{"formula": "YSc2GaO", "sg": "Cmcm, orthorhombic", "xc": "MACE-MPA-0 (machine-learned potential)", "enthalpy of formation [eV atom⁻¹]": -1.50}
{"formula": "V5Mo7", "sg": "C2/m, monoclinic", "xc": "DFT-r2SCAN", "enthalpy of formation [eV atom⁻¹]": -0.12}
{"formula": "La3B4", "sg": "Immm, orthorhombic", "xc": "DFT-HSE06", "remark": "doubtful: it includes the strain energy of another functional's geometry", "enthalpy of formation [eV atom⁻¹]": -0.34}
{"formula": "MnNi5", "sg": "Cmmm", "xc": "DFT-PBEsol", "enthalpy of formation [eV atom⁻¹]": -0.05}